Simulation summary

r²SCAN gives Na$_{2}$HgO$_{2}$ (space group I4/mmm) an energy spacing of the two uppermost valence bands of 0.00 eV.
r2SCAN+rVV10 predicts that NaLaCdBr$_{6}$ (space group P-31c) has an energy spacing of the two uppermost valence bands of 0.00 eV.
r²SCAN gives silver vanadium trioxide (space group P2$_{1}$/m) an energy spacing of the two uppermost valence bands of 0.34 eV.
r2SCAN+rVV10 gives C$_{32}$H$_{30}$O$_{8}$S$_{2}$ (space group P-1) an energy spacing of the two uppermost valence bands of 1.08 eV.